First-principles data

HSE06 on r2SCAN geometries run on amorphous InGaZnO4 (a-InGaZnO4), O atom (bonded to 2 Ga and 1 Zn; 3.32 Å from the defect) at an O vacancy holding one H (charge -1; as H on metal; the missing O was bonded to 1 In and 2 Zn; nearest metals Zn at 1.9 Å, In at 2.2 Å, Zn at 2.4 Å, Ga at 3.0 Å and Zn at 3.5 Å) (remark: such values missed their lab check; a learned potential made the glass; metals trap two of the electrons, and in HSE06 such forms are almost never as stable as charge +1) finished: quadrupole coupling C_Q of ¹⁷O = 6.21 MHz